Simulation summary

Within r2SCAN+rVV10, the reaction HfCp(NMe2)3 → C11H22HfN3* + H* (by C-H scission; HfCp(NMe2)3 = (cyclopentadienyl)tris(dimethylamido)hafnium) at a full inhibitor layer of aniline (bound by aniline → C6H6N* + ½ H2; 1.9 per nm²), less one molecule per cell, on Ru (0001), bare (1.57 nm² supercell) is found to have a reacting C-H distance at the transition state of 1.45 Å, a reacting H-Ru distance at the transition state of 1.65 Å and a reacting C-Ru distance at the transition state of 2.31 Å.